Computed values

formula	space group	functional	result
MgHTe	C2/m	r2SCAN+rVV10	distance between nearest hydrogen atoms 0.74 angstrom; nearest-neighbour Mg–Te distance 2.79 angstrom
PdRh$_3$Zr$_4$	Pm	r²SCAN	ω$_p$ 3.07 eV; v$_F$,rms 2.79 ×10⁵ m/s; ρλ 16.1 ×10⁻¹⁶ Ω m²; lowest free-carrier plasma energy 2.87 eV; largest intraband plasma frequency 3.17 eV; resistivity scaling figure of merit ρλ for the best axis 14.7 ×10⁻¹⁶ Ω m²